beta-Ga$_{2}$O$_{3}$ (C2/m), defect pair of a fluorine-for-oxygen substitution and a zinc-for-gallium substitution (F$_{\mathrm{O}}$–Zn$_{\mathrm{Ga}}$), charge +1, spin 1/2, on the Ga site with 4 O at a mean 1.84 Å and the O site with 3 Ga at a mean 1.91 Å, about C1 symmetry, nucleus: Ga with 4 O at 1.82 to 1.88 Å, 3.28 Å from the atom with the most spin
functional: DD-PBE0 on HSE06 geometries
remark: the isotropic part lacks core polarization
⁶⁹Ga isotropic hyperfine coupling: -31.0 MHz
anisotropic part (A∥ − a$_{iso}$)/2 of the ⁶⁹Ga hyperfine interaction: 0.48 MHz

α-cristobalite SiO$_{2}$(101) surface with 4.9 single silanol groups per nm², band of the antisymmetric Mo-Cl stretch of Cl bonded to Mo (one mode per cell) at the reacting site after the step O-MoCl4* + AlMe3 → O-MoMeCl3* + AlMe2Cl (earlier: MoCl5 binds at O-H and loses Cl as HCl), 1.6 nm² cell
functional: DFT-PBEsol
remark: the product may have lower forms
average length of the stretching bonds: 2.276 Å

reaction Al(Me-amd)Cl* → Al(Me-amd)* + Cl* on Al-terminated NiAl(100), Me-amd: N,N'-dimethylacetamidinate
functional: optB88-vdW//rev-vdW-DF2
remark: this method puts whole depositions too far uphill
reaction energy for separately adsorbed reactants and products: 0.10 eV

vitreous GeSe$_{2}$, one NH3 molecule, at one cell's lowest site, centred 2.51 Å from the nearest atom of the undisturbed glass, closest contact N to Se 2.71 Å
functional: r²SCAN on r²SCAN+rVV10 geometries
remark: not checked against measurements; a learned potential made the glass; counted from a lower form of the glass
dissolution energy (referenced to the free gas, negative if favorable): -0.45 eV

amorphous Ga-Zn mixed oxide with a molar Ga-to-Zn ratio of 2:1, Ga atom (neighbours O at 1.80, 1.87, 1.88 and 1.88 Å; nearest metal Ga at 2.87 Å; 2.11 Å from the defect) at an O vacancy (charge +2; the missing O was bonded to 2 Ga and 2 Zn; nearest metals Ga at 2.1 Å, Zn at 2.2 Å, Ga at 2.4 Å, Ga at 3.5 Å and Zn at 3.5 Å)
functional: LAK on r²SCAN geometries
remark: such values missed their lab check; a learned potential made the glass; includes a lasting rearrangement of the glass
⁷¹Ga quadrupolar coupling constant C_Q: 28.8 MHz
EFG tensor asymmetry: 0.79

clean (001) face of HfO$_{2}$ in the monoclinic phase, surface O atom (bonded to 2 Hf; level with the adsorbate-free surface's top heavy atom) beside intact adsorbed iPrOH, coverage 0.95 per nm²
functional: r²SCAN on r²SCAN+rVV10 geometries
remark: the surface is metastable, as it has a lower form; at best metastable, as a reacted form is lower; a bond of the surface opens
ground-state partial charge on O from Bader analysis: -1.24 e
final-state Bader charge of O, including the core-hole charge: -0.74 e

near-interfacial V_O defect containing 2 added F atoms, a-HfO$_{2}$ on a-InGa$_{3}$Zn$_{2}$O$_{8}$, 1.0 Å into the amorphous HfO2 from interface 1
functional: DFT-HSE06
remark: one site in one model; includes a wider rearrangement of the stack; a lower structure may be missing; not checked against measurements
BE (positive if bound) vs. 2 separate interstitial F 4.0 Å into a-HfO$_{2}$, E$_{F}$ set at the a-InGa$_{3}$Zn$_{2}$O$_{8}$ VBM: 4.27 eV
E$_{B}$ (bound if positive) relative to 2 separate interstitial F atoms at 4.0 Å in a-HfO$_{2}$, for E$_{F}$ = E$_{midgap}$(a-InGa$_{3}$Zn$_{2}$O$_{8}$): 2.19 eV

NbN (P$\bar{6}$m2), gold-for-niobium substitution (Au$_{\mathrm{Nb}}$)
functional: DFT-r2SCAN
remark: not checked against measurements
dissolution energy of Au with elemental bulk Au and Nb as reference states: 5.69 eV

magnesium aluminate spinel, bismuth dopant on an aluminum site
functional: DFT-HSE06
d$_{min}$(Bi–O), q = +2: 2.05 Å
Δr(Bi) from the lattice site, q = +2: 0.00 Å
d$_{min}$(Bi–O), q = +1: 2.16 Å
Δr(Bi) from the lattice site, q = +1: 0.01 Å
d$_{min}$(Bi–O), q = 0: 2.25 Å
Δr(Bi) from the lattice site, q = 0: 0.00 Å

bare (10$\bar{1}$0) face of GaN, surface Ga atom (bonded to 3 N, and to N of the adsorbate; 0.1 Å below the adsorbate-free surface's top heavy atom; one of 2 alike) beside intact adsorbed N2H4, coverage 1.01 per nm²
functional: r²SCAN ΔSCF on r²SCAN+rVV10 geometries
remark: its lab check passed, but had no case like this
Ga 2p3/2 chemical shift referenced to the substrate's own Ga 2p3/2 line: 0.41 eV
initial-state contribution to the Ga 2p3/2 core-level shift relative to the substrate peak: 0.28 eV
final-state component of the Ga 2p3/2 CLS (referenced to the substrate line): 0.13 eV

AlAs, vacant aluminum site (Va$_{\mathrm{Al}}$), net spin 2 μB at charge +1 and 3 μB at charge 0, in a metastable form at charge +1
functional: HISS + one-dimensional multiphonon theory with HSE06 coupling
remark: the same atoms are lower as another defect; may be a broken-symmetry spin state; the spin is unsure; such values missed their lab check badly, and real capture can be far faster
direct multiphonon hole capture cross-section at room temperature, charge state 0: 2.6e-14 cm²

amorphous GeSe, reaction Ge-Ge + HF → Ge-F + H-Ge of one molecule with one Ge-Ge bond, at one 2.5 Å bond picked for a low product, with the attacked Ge bonded to 3 Se and 1 Ge, and the leaving Ge to 4 Ge at angles of 82°, 107° and 112° to the bond
functional: r²SCAN on r²SCAN+rVV10 geometries
remark: the same calculation in r2SCAN+rVV10 missed its lab check on reaction energies; a learned potential made the glass
overall reaction energy from the free gas molecule and guest-free glass to the product (negative if downhill): -0.07 eV

Si-C scission in SiF$_{3}$-C$_{2}$H$_{5}$ by H$_{3}$O⁺-mediated hydrolysis in water, modelling a low-k film before or after plasma exposure, 3 further explicit waters, etchant at 1 mol/L, associative path
functional: r²SCAN-D4/SMD//B3LYP-D4
remark: this method missed its lab check; in ωB97M-V/SMD it lies below a neighboring minimum, so is no barrier from that side; probably too high, as the hydronium must stay beside the bond
Gibbs free energy of the first transition state (Si-O bond formation) relative to the separated reactants at 25 °C: 65.7 kJ/mol

bare wurtzite ZnO(10-10), surface Zn atom (bonded to H and 3 O; 0.3 Å above the adsorbate-free surface's top heavy atom) beside reacted GeH4 (split into GeH3 (on O) and H (on Zn)), coverage 0.75 per nm²
functional: HSE06 ΔSCF on r²SCAN+rVV10 geometries
remark: its lab check passed, but had no case like this; its calibration, in a metal, may not carry over; other products may be lower
binding energy E$_{b}$ of the zinc 2p3/2 level with respect to the vacuum level of the surface without adsorbates (calibrated to one measured line): 1026.52 eV

polar orthorhombic (Pca21) Hf$_{0.5}$Zr$_{0.5}$O$_{2}$ with Be on 3.12% of the cation sites and compensating vacancies on 1.56% of the O sites, (001) film at 0% biaxial strain, one quasi-random Zr16Hf15BeO63 cell, uniform polarization reversal through the tetragonal structure
functional: DFT (LDA)
remark: not checked against measurements; the tetragonal structure is distorted
barrier height for polarization switching: 36.4 meV per formula unit
E$_{reversed}$ − E$_{initial}$ (dopants fixed in place): 15.0 meV per formula unit
ferroelectric polarization P$_{s}$ along c, half of the total reversal 2P_s: 47.8 μC cm⁻²

triply Ge-backbonded Ge dangling-bond defect with additional F close to where GeO$_{2}$ meets the (001) face of germanium, 0.8 Å into the Ge from interface 1
functional: DFT-r2SCAN
remark: one site in one model; the site was built around H, so may be tight; a lower structure may be missing; not checked against measurements
reaction energy ΔE for passivation with a reservoir of F$_{2}$ molecules (Fermi level in the middle of the germanium band gap, negative when exothermic): -3.30 eV
energy of the passivation reaction consuming HF and liberating 1/2 H$_{2}$, for a Fermi level in the middle of the Ge gap (negative values exothermic): -0.48 eV